First-principles data

compound	space group	method	result
monoclinic Au2CdSnS3Se	Cm	PET-MAD-S 1.6 (machine-learned potential)	shear modulus (Hill average) 15.12 GPa; Young's modulus (Hill average) 40.45 GPa; Poisson's ratio (Hill average) 0.338; longitudinal speed of sound in a polycrystal 3.033 km/s; transverse speed of sound in a polycrystal 1.501 km/s; elastic Debye temperature 172.1 K
Sr2SnTe3	Immm	PET-OMAD-S (machine-learned potential)	shear modulus (Hill average) 21.67 GPa; Young's modulus (Hill average) 54.46 GPa; Poisson's ratio (Hill average) 0.257; longitudinal speed of sound in a polycrystal 3.496 km/s; transverse speed of sound in a polycrystal 2.000 km/s; elastic Debye temperature 203.1 K
trigonal PdIr2Si2	P-3m1	PET-MAD-S 1.6 (machine-learned potential)	shear modulus (Hill average) 65.46 GPa; Young's modulus (Hill average) 176.6 GPa; elastic constant C11 302.4 GPa; elastic constant C12 153.1 GPa; elastic constant C13 148.0 GPa; elastic constant C33 256.8 GPa
MoPdNi2Ge2	P4mm	SevenNet-l3i5 (machine-learned potential)	shear modulus (Hill average) 35.07 GPa; Young's modulus (Hill average) 98.58 GPa; elastic constant C11 198.1 GPa; elastic constant C12 176.6 GPa; elastic constant C13 139.8 GPa; elastic constant C33 260.9 GPa